{"formula": "non-crystalline Ga-Zn oxide of metal composition Ga:Zn = 5:1", "case": "O atom (neighbours Ga at 1.85 Å (which has 4 O), Ga at 1.85 Å (4 O), Ga at 1.89 Å (5 O)), quenched structure 8, no defects, broadening of 1 eV, energy axis shifted so the ZnO peak matches experiment", "xc": "r²SCAN with half a core hole", "remark": "such values missed their lab check; a learned potential made the glass", "O K-edge XANES onset energy at σ = 0.25 Mb [eV]": 533.53, "center of gravity of the O K-edge absorption from 528 to 548 eV [eV]": 539.51, "position of the 1st of 3 absorption peaks at the O K edge [eV]": 535.7, "E_peak (O K-edge XAS, 2nd of 3 peaks) [eV]": 538.7, "O K-edge absorption peak energy (3rd of 3 peaks) [eV]": 542.0}
{"formula": "low-density amorphous structure of InGaZnO4 at 4.75 grams per cubic centimetre", "case": "O atom (neighbours In at 2.08 Å (which has 5 O), In at 2.16 Å (6 O), In at 2.17 Å (5 O)), quenched structure 5, no defects, broadening of 1 eV, energy axis shifted so the ZnO peak matches experiment", "xc": "r²SCAN with half a core hole", "remark": "such values missed their lab check; a learned potential made the glass", "O K-edge XANES onset energy at σ = 0.25 Mb [eV]": 530.54, "center of gravity of the O K-edge absorption from 528 to 548 eV [eV]": 538.28, "position of the 1st of 2 absorption peaks at the O K edge [eV]": 532.1, "E_peak (O K-edge XAS, 2nd of 2 peaks) [eV]": 539.3}
{"formula": "non-crystalline In-Zn oxide of metal composition In:Zn = 2:1", "case": "O atom (neighbours Zn at 2.05 Å (which has 5 O), In at 2.13 Å (6 O), In at 2.15 Å (6 O), In at 2.17 Å (6 O)), quenched structure 3, no defects, broadening of 1 eV, energy axis shifted so the ZnO peak matches experiment", "xc": "r²SCAN with half a core hole", "remark": "such values missed their lab check; a learned potential made the glass", "O K-edge XANES onset energy at σ = 0.25 Mb [eV]": 531.49, "center of gravity of the O K-edge absorption from 528 to 548 eV [eV]": 538.55, "position of the 1st of 3 absorption peaks at the O K edge [eV]": 533.2, "E_peak (O K-edge XAS, 2nd of 3 peaks) [eV]": 535.6, "O K-edge absorption peak energy (3rd of 3 peaks) [eV]": 540.0}
{"formula": "non-crystalline Ga-Zn oxide of metal composition Ga:Zn = 1:1", "case": "O atom (neighbours Ga at 1.86 Å (which has 4 O), Ga at 1.94 Å (3 O), Zn at 1.94 Å (4 O); 3.08 Å from the defect) at an O vacancy (charge 0; the missing O was bonded to 1 Ga and 2 Zn; nearest metals Ga at 1.4 Å, Zn at 1.6 Å, Zn at 2.2 Å, Ga at 3.1 Å and Ga at 3.5 Å), smeared by 1 eV, energy axis anchored to the peak position measured for ZnO", "xc": "r²SCAN with a full core hole", "remark": "such values missed their lab check; a learned potential made the glass", "O K-edge XANES onset energy at σ = 0.25 Mb [eV]": 532.20, "center of gravity of the O K-edge absorption from 528 to 548 eV [eV]": 538.53, "position of the 1st of 2 absorption peaks at the O K edge [eV]": 534.2, "E_peak (O K-edge XAS, 2nd of 2 peaks) [eV]": 536.3}
{"formula": "non-crystalline In–Ga–Zn oxide with [In]:[Ga]:[Zn] = 1:4:1", "case": "O atom (neighbours Ga at 1.93 Å (which has 4 O), Ga at 1.94 Å (4 O), In at 2.33 Å (5 O), In at 2.41 Å (5 O); 2.8 Å from the defect) at an O vacancy (charge +2; the missing O was bonded to 3 Ga; nearest metals Ga at 1.7 Å, Ga at 2.3 Å, Ga at 2.3 Å, Ga at 3.4 Å and Ga at 3.6 Å), smeared by 1 eV, energy axis anchored to the peak position measured for ZnO", "xc": "r²SCAN with half a core hole", "remark": "such values missed their lab check; a learned potential made the glass", "O K-edge XANES onset energy at σ = 0.25 Mb [eV]": 532.31, "center of gravity of the O K-edge absorption from 528 to 548 eV [eV]": 538.52, "position of the 1st of 3 absorption peaks at the O K edge [eV]": 534.6, "E_peak (O K-edge XAS, 2nd of 3 peaks) [eV]": 538.8, "O K-edge absorption peak energy (3rd of 3 peaks) [eV]": 545.3}
{"formula": "non-crystalline In-Ga oxide of metal composition In:Ga = 2:1", "case": "O atom (neighbours Ga at 1.88 Å (which has 5 O), Ga at 1.91 Å (5 O), In at 2.20 Å (6 O), In at 2.46 Å (6 O)), quenched structure 7, no defects, broadening of 1 eV, energy axis shifted so the ZnO peak matches experiment", "xc": "LAK with a full core hole on r²SCAN geometries", "remark": "such values missed their lab check; a learned potential made the glass", "O K-edge XANES onset energy at σ = 0.25 Mb [eV]": 532.43, "center of gravity of the O K-edge absorption from 528 to 548 eV [eV]": 538.95, "position of the 1st of 3 absorption peaks at the O K edge [eV]": 534.2, "E_peak (O K-edge XAS, 2nd of 3 peaks) [eV]": 538.7, "O K-edge absorption peak energy (3rd of 3 peaks) [eV]": 542.2}
{"formula": "non-crystalline In-Ga oxide of metal composition In:Ga = 1:2", "case": "O atom (neighbours Ga at 1.84 Å (which has 4 O), In at 2.03 Å (4 O), In at 2.23 Å (4 O); 3.54 Å from the defect) at an O vacancy (charge 0; the missing O was bonded to 1 In and 2 Ga; nearest metals In at 1.6 Å, Ga at 1.7 Å, Ga at 2.4 Å, Ga at 3.2 Å and Ga at 3.7 Å), smeared by 1 eV, energy axis anchored to the peak position measured for ZnO", "xc": "r²SCAN with half a core hole", "remark": "such values missed their lab check; a learned potential made the glass", "O K-edge XANES onset energy at σ = 0.25 Mb [eV]": 531.25, "center of gravity of the O K-edge absorption from 528 to 548 eV [eV]": 538.52, "position of the 1st of 3 absorption peaks at the O K edge [eV]": 533.0, "E_peak (O K-edge XAS, 2nd of 3 peaks) [eV]": 536.5, "O K-edge absorption peak energy (3rd of 3 peaks) [eV]": 537.8}
{"formula": "non-crystalline In–Ga–Zn oxide with [In]:[Ga]:[Zn] = 2:3:1", "case": "O atom (of a hydroxyl; neighbours In at 2.23 Å (which has 6 O), In at 2.26 Å (5 O), In at 2.40 Å (6 O); H at 0.984 Å; 0.98 Å from the defect) at interstitial H (charge +1; as a hydroxyl; nearest metals Ga at 2.5 Å, In at 2.6 Å, In at 2.6 Å, In at 2.8 Å and Zn at 3.2 Å), smeared by 1 eV, energy axis anchored to the peak position measured for ZnO", "xc": "LAK with a full core hole on r²SCAN geometries", "remark": "such values missed their lab check; a learned potential made the glass; includes a lasting rearrangement of the glass", "O K-edge XANES onset energy at σ = 0.25 Mb [eV]": 533.54, "center of gravity of the O K-edge absorption from 528 to 548 eV [eV]": 538.96, "position of the 1st of 3 absorption peaks at the O K edge [eV]": 535.0, "E_peak (O K-edge XAS, 2nd of 3 peaks) [eV]": 536.6, "O K-edge absorption peak energy (3rd of 3 peaks) [eV]": 538.4}